DFT results

melt-quenched amorphous InGaZnO₄ (quench rate 3 K/ps), In atom (bonded to 6 O at 2.10 to 2.51 Å), defect-free, quenched sample 3
functional: LAK on r²SCAN geometries
remark: such values missed their lab check, which had only other elements; a learned potential made the glass
¹¹⁵In NQCC (C_Q): -255 MHz

reaction 1/2 [RhCl(PF3)2]2(g) + 1/6 B2H6(g) → Rh(s) + 1/3 BCl3(g) + 2 PF3(g) + 1/2 H2(g)
functional: CCSD(T) with measured sublimation enthalpies
ΔrH(298 K): 0.45 eV

amorphous SiO₂ with 4.1 OH/nm², reaction O-H* + Ru(EtCp)2 → O-Ru(EtCp)* + EtCpH (Ru(EtCp)2 = bis(ethylcyclopentadienyl)ruthenium) at a full inhibitor layer of pivalic acid (bound by tBuCOOH + OH* → C5H9O2* + H2O; 2.8 per nm²), 1.45 nm² cell, gas at 10 Pa
functional: transition-state theory on ωB97M-V//r²SCAN+rVV10
remark: not checked against measurements; one patch of a glass that a learned potential made; the slab has a lower form; with estimated vibrations
Arrhenius activation energy of the reaction from the adsorbed state at 250 °C: 3.53 eV
log10 k_fwd (k_fwd in s⁻¹, adsorbed reactant) at 250 °C: -23.0
common logarithm of the rate coefficient for the reverse process (per second) at 250 °C: 5.6
log10 of the reactive sticking probability at 250 °C: -34.5

monoclinic HfO2 [P21/c], Cr on Hf's site, charge -1, spin 3/2, about C1 symmetry, nucleus: O with 1 Cr at 1.92 Å and 2 Hf at 2.02 to 2.11 Å, 1.92 Å from the atom with the most spin
functional: HSE06
smallest-magnitude principal value of the ¹⁷O hyperfine tensor: 1.68 MHz
¹⁷O A-tensor eigenvalue of intermediate magnitude: 1.76 MHz
¹⁷O HFC principal value Aii (greatest in magnitude): 7.20 MHz
core contribution to the ¹⁷O Fermi contact term: 0.22 MHz